Calculated properties

With r2SCAN on HSE06 geometries, we obtain for La on Hf's site next to La on Hf's site in HfO2 (space group Pca21) (charge -1, spin 1/2, about C1 symmetry, nucleus: La with 8 O at 2.22 to 3.01 Å, part of the defect, 6.37 Å from the atom with the most spin) (remark: this charge is never the stable one; the defect's images may have set the spin's place; the electron may be partly the host's own; the isotropic part lacks core polarization) an A_iso(¹³⁹La) of -0.68 MHz and a lanthanum-139 axial hyperfine parameter b (with A∥ = a + 2b) of 0.30 MHz.